According to MS1, Cu$_{3}$AsTe$_{2}$Se$_{2}$ [No. 5] has a N(E) within ~0.2 eV of E$_{F}$ of 0.294 states/eV per atom.
According to DFT (PBEsol), Lu2Pd2Ge [Immm] has a N(E) within ~0.2 eV of E$_{F}$ of 0.612 states/eV per atom, a Voigt–Reuss–Hill shear modulus of 34.52 GPa, a Young's modulus (Voigt–Reuss–Hill average) of 94.28 GPa, an intraband plasma frequency ω$_{p}$ (isotropic average) of 4.321 eV, an orientationally averaged ρλ figure of merit of 13.22 10⁻¹⁶ Ω m² and a Poisson's ratio (Voigt–Reuss–Hill average) of 0.365.
According to DFT-LDA, MnFeAl$_{2}$ [No. 123] has a N(E) within ~0.2 eV of E$_{F}$ of 0.877 states/eV per atom, a mean Fermi speed of 2.613 10⁵ m/s, a spin polarization around the Fermi energy of -46.16 % and a largest atomic spin magnetic moment of 2.000 μ_B.
According to MS1, Sr2MnO2Cl2 [I4/mmm] (+1.6% uniaxial strain along [001]) has a N(E) within ~0.2 eV of E$_{F}$ of 0.131 states/eV per atom, a spin polarization around the Fermi energy of -78.84 % and a largest atomic spin magnetic moment of 4.473 μ_B.
According to DFT (r2SCAN), TaAuZn$_{4}$ [No. 191] has a N(E) within ~0.2 eV of E$_{F}$ of 0.337 states/eV per atom, an intraband plasma frequency ω$_{p}$ (isotropic average) of 5.060 eV, a Drude plasma energy ħω_p along the c axis of 6.070 eV, an orientationally averaged ρλ figure of merit of 13.31 10⁻¹⁶ Ω m², a basal-plane ρλ of 16.97 10⁻¹⁶ Ω m² and a product of resistivity and electron mean free path along the c direction of 9.296 10⁻¹⁶ Ω m².
According to hybrid DFT (HSE06), MgScAu2 [Fm-3m] has a N(E) within ~0.2 eV of E$_{F}$ of 0.417 states/eV per atom and a mean Fermi speed of 8.926 10⁵ m/s.
At the DFT-LDA level, V$_{2}$MoCr [No. 216] shows a N(E) within ~0.2 eV of E$_{F}$ of 0.812 states/eV per atom and a mean Fermi speed of 5.299 10⁵ m/s.
According to mTASK, PdTe [P42/mmc] has a N(E) within ~0.2 eV of E$_{F}$ of 0.119 states/eV per atom.